Simulation summary

ordered Na0.5Li0.5CaCl3 (R3), 2/2 superlattice by hybrid DFT (HSE06) -> calculated energy gap 7.0 eV